{"compound": "gaseous LaI2(OH)", "system": "name: hydroxodiiodolanthanum", "method": "B2GP-PLYP-D3(BJ)//ωB97X-D3(BJ)", "remark": "not checked against measurements; probably a little low, as the bonds to iodine come out too short", "EA_vert [eV]": 1.15, "VDE (anion) [eV]": 1.30}
{"compound": "gaseous GeMeI", "system": "name: iodo(methyl)germanium", "method": "r2SCAN-D4//ωB97X-D3(BJ)", "remark": "not checked against measurements; probably a little low, as the bonds to iodine come out too short", "EA_vert [eV]": 1.18, "VDE (anion) [eV]": 1.45}
{"compound": "gaseous ZrH2F", "system": "name: fluorodihydridozirconium", "method": "CCSD(T)//ωB97X-D3(BJ)", "remark": "not checked against measurements; spin-contaminated", "EA_vert [eV]": 0.67}
{"compound": "gaseous Ir(SiH3)", "system": "name: (silyl)iridium", "method": "B2GP-PLYP-D3(BJ)//ωB97X-D3(BJ)", "remark": "not checked against measurements; spin-contaminated", "EA_vert [eV]": 1.72}